We ran EAM (force field) on Ta3Ni4 [I4/mmm] ((110)-plane biaxial strain: +0.8%) (remark: doubtful: it relaxed to a cell whose proportions differ from the given one's by over 8%) and found that its energy difference ΔE with respect to the unstrained lattice is 1.445 meV atom⁻¹ and its mean in-plane stress σ_∥ (positive = tensile) is 2.100 GPa.